Computed values

DFT-r2SCAN gives an orthorhombic SnLa(001) slab (Cmcm) (13.2 Å slab) a density of states within about 0.2 eV of the Fermi energy of 0.691 states/eV per atom.
DFT-PBEsol predicts that the (100) surface of KAu3Sn3 (Pmmn) (11.6 Å film) has a density of states within about 0.2 eV of the Fermi energy of 0.362 states/eV per atom.
DFT-r2SCAN predicts that a (10-10) film of La6GaSb2 (about 15 Å thick (on the ordered crystal's own axes), with Y for the outermost La) has a density of states within about 0.2 eV of the Fermi energy of 1.312 states/eV per atom.
DFT-HSE06 gives a tetragonal Al3NiRh2(110) slab (P4/mmm) (6.3 Å slab) a density of states within about 0.2 eV of the Fermi energy of 0.257 states/eV per atom.
rev-vdW-DF2 gives an orthorhombic Bi2Ti(100) slab (Fddd) (4.3 Å slab) (remark: doubtful) a density of states within about 0.2 eV of the Fermi energy of 0.790 states/eV per atom.
DFT-PBEsol gives orthorhombic Al3Au2NiZrSc2 (Amm2) a density of states within about 0.2 eV of the Fermi energy of 0.417 states/eV per atom, a G_VRH of 60.81 GPa, a Hill-averaged Young's modulus of 157.3 GPa, a Poisson's ratio (Hill) of 0.293, a longitudinal sound speed in the polycrystalline material of 5.204 km/s and an aggregate shear-wave velocity V_S of 2.815 km/s.
DFT-HSE06 predicts that tetragonal Cr2B (I4/mcm) has a density of states within about 0.2 eV of the Fermi energy of 0.394 states/eV per atom.
DFT-HSE06 predicts that a hexagonal Fe3As(0001) slab (P63/mmc) (10.5 Å slab) has a density of states within about 0.2 eV of the Fermi energy of 0.237 states/eV per atom, a spin polarisation near the Fermi level of -42.65 % and a largest on-site spin moment of 3.251 μB.
r2SCAN+rVV10 gives an orthorhombic LaBaSi2(100) slab (Cmcm) (11.4 Å slab) a density of states within about 0.2 eV of the Fermi energy of 0.681 states/eV per atom.
DFT-PBEsol gives the (110) surface of ErPd2In (Fm-3m) (4.7 Å film) a density of states within about 0.2 eV of the Fermi energy of 2.205 states/eV per atom, a spin polarisation near the Fermi level of -83.19 % and a largest on-site spin moment of 2.438 μB.
DFT-HSE06 predicts that the (100) surface of Sr2In3 (Fdd2) (11.3 Å film) has a density of states within about 0.2 eV of the Fermi energy of 0.519 states/eV per atom.
DFT-r2SCAN gives an orthorhombic AuCaSr2(100) slab (Pnma) (11.9 Å slab) a density of states within about 0.2 eV of the Fermi energy of 0.853 states/eV per atom.
DFT-HSE06 predicts that monoclinic Ca2O2Cl3 (C2/m) has a density of states within about 0.2 eV of the Fermi energy of 0.330 states/eV per atom.
r2SCAN+SOC predicts that the (100) surface of Y4SiSe3 (I4/mmm) (5.7 Å film) (remark: doubtful) has a density of states within about 0.2 eV of the Fermi energy of 0.375 states/eV per atom.
DFT-HSE06 gives the (010) surface of YPt2In (P21/m) (10.9 Å film) (remark: doubtful) a density of states within about 0.2 eV of the Fermi energy of 0.435 states/eV per atom.
DFT-r2SCAN gives a cubic CrMoNbTa(110) slab (F-43m) (4.4 Å slab) a density of states within about 0.2 eV of the Fermi energy of 1.409 states/eV per atom.
r2SCAN+rVV10 gives an orthorhombic Al6Co5Fe(010) slab (Cmmm) (18.0 Å slab) a density of states within about 0.2 eV of the Fermi energy of 0.386 states/eV per atom.
DFT-PBEsol predicts that a tetragonal Ag3Te(100) slab (I4/mmm) (6.4 Å slab) has a density of states within about 0.2 eV of the Fermi energy of 0.231 states/eV per atom.
DFT-PBEsol predicts that a tetragonal SnAuCu(100) slab (I4/mmm) (6.1 Å slab) (remark: doubtful) has a density of states within about 0.2 eV of the Fermi energy of 0.364 states/eV per atom.
rVV10 predicts that an orthorhombic BiNiTe(100) slab (Pmn21) (11.9 Å slab) has a density of states within about 0.2 eV of the Fermi energy of 0.634 states/eV per atom.
DFT-HSE06 predicts that a tetragonal MoV2O6(001) slab (P42/mnm) (12.3 Å slab) has a density of states within about 0.2 eV of the Fermi energy of 0.087 states/eV per atom, a spin polarisation near the Fermi level of 98.37 % and a largest on-site spin moment of 1.532 μB.
DFT-r2SCAN predicts that an orthorhombic Si3C(001) slab (Cmcm) (10.0 Å slab) has a density of states within about 0.2 eV of the Fermi energy of 0.228 states/eV per atom.
DFT-PBEsol gives a cubic MoVNb2(110) slab (Fm-3m) (6.7 Å slab) a density of states within about 0.2 eV of the Fermi energy of 1.248 states/eV per atom.
WC predicts that the (111) surface of Sr (Im-3m) (8.1 Å film) has a density of states within about 0.2 eV of the Fermi energy of 0.928 states/eV per atom.
HSE12s predicts that a monoclinic W3Zr3N4(100) slab (C2) (3.9 Å slab) has a density of states within about 0.2 eV of the Fermi energy of 0.479 states/eV per atom.
DFT-HSE06 gives a tetragonal InPt8(001) slab (I4/mmm) (5.9 Å slab) a density of states within about 0.2 eV of the Fermi energy of 0.523 states/eV per atom.
DFT-r2SCAN gives a trigonal In2TaTi3C2(11-20) slab (P3m1) (6.2 Å slab) a density of states within about 0.2 eV of the Fermi energy of 0.615 states/eV per atom.
DFT-HSE06 predicts that a tetragonal AlAgAu2(110) slab (P4/mmm) (4.4 Å slab) has a density of states within about 0.2 eV of the Fermi energy of 0.474 states/eV per atom.
r2SCAN+SOC predicts that the (010) surface of Ba5ZnIn2 (Pbam) (21.2 Å film) has a density of states within about 0.2 eV of the Fermi energy of 0.743 states/eV per atom.
HSEsol gives the (101) surface of Sc2ZrCo3 (P4/mmm) (11.8 Å film) a density of states within about 0.2 eV of the Fermi energy of 0.350 states/eV per atom, a spin polarisation near the Fermi level of 30.21 % and a largest on-site spin moment of 1.601 μB.
DFT (LDA) predicts that the (010) surface of Nb2VSe4 (C2/m) (8.6 Å film) (remark: not the ground state) has a density of states within about 0.2 eV of the Fermi energy of 0.691 states/eV per atom, a spin polarisation near the Fermi level of 38.62 % and a largest on-site spin moment of 2.266 μB.
DFT-PBEsol gives a slab model of the (11-20) surface of Ga2AuBa (~9 Å thick, indexed on the ordered crystal's axes, outermost Ga replaced by Cd) a density of states within about 0.2 eV of the Fermi energy of 0.648 states/eV per atom.